We ran PBEsol with spin–orbit coupling on tetragonal ThIrSi3 (space group I4mm, no. 107) and found that its T_c (μ* = 0.10) is 1.5 K and its T_c (μ* = 0.16) is 0.35 K. We ran DFT-r2SCAN on orthorhombic ScCuSi (space group Pnma, no. 62) and found that its T_c (μ* = 0.10) is 0.00 K and its T_c (μ* = 0.16) is 0.00 K. We ran DFT-r2SCAN on ScTi2N3 (space group Immm) and found that its T_c (μ* = 0.10) is 6.8 K and its T_c (μ* = 0.16) is 2.5 K. We ran PBEsol with spin–orbit coupling on tetragonal VWMo (space group I4mm, no. 107) and found that its T_c (μ* = 0.10) is 0.00 K and its T_c (μ* = 0.16) is 0.00 K. We ran DFT-r2SCAN on Y4ZnS3 (space group I4/mmm) and found that its T_c (μ* = 0.10) is 0.00 K and its T_c (μ* = 0.16) is 0.00 K. When hexagonal NiPdP (space group P-62m, no. 189) is calculated with DFT-r2SCAN, the T_c (μ* = 0.10) is 2.9 K and the T_c (μ* = 0.16) is 1.2 K. When tetragonal LaOs2Si2 (space group I4/mmm, no. 139) is calculated with PBEsol with spin–orbit coupling, the T_c (μ* = 0.10) is 0.00 K and the T_c (μ* = 0.16) is 0.00 K. When rhombohedral Y3Pd4 (space group R-3, no. 148) is calculated with DFT-r2SCAN, the T_c (μ* = 0.10) is 0.00 K and the T_c (μ* = 0.16) is 0.00 K. When MnP-type ZrTe (space group Pnma) is calculated with DFT-r2SCAN, the T_c (μ* = 0.10) is 0.00 K and the T_c (μ* = 0.16) is 0.00 K. We ran DFT-r2SCAN on NiAs-type PtSb and found that its T_c (μ* = 0.10) is 2.6 K and its T_c (μ* = 0.16) is 1.3 K. When cubic Ni3CdN (space group Pm-3m, no. 221) is calculated with DFT-r2SCAN, the T_c (μ* = 0.10) is 7.0 K and the T_c (μ* = 0.16) is 4.0 K. We ran DFT-r2SCAN on rhombohedral LaNi2Si (space group R-3m, no. 166) and found that its T_c (μ* = 0.10) is 0.30 K and its T_c (μ* = 0.16) is 0.00 K. We ran DFT-r2SCAN on orthorhombic LaY5In6 (space group Immm, no. 71) and found that its T_c (μ* = 0.10) is 0.00 K and its T_c (μ* = 0.16) is 0.00 K. We ran PBEsol with spin–orbit coupling on cubic MgPdBi (space group F-43m, no. 216) and found that its T_c (μ* = 0.10) is 0.00 K and its T_c (μ* = 0.16) is 0.00 K. When hexagonal Sc10Ge3Si3 (space group P-62m, no. 189) is calculated with DFT-r2SCAN, the T_c (μ* = 0.10) is 0.00 K and the T_c (μ* = 0.16) is 0.00 K. We ran DFT-r2SCAN on orthorhombic LaCuGe2 (space group Cmcm, no. 63) and found that its T_c (μ* = 0.10) is 0.51 K and its T_c (μ* = 0.16) is 0.00 K.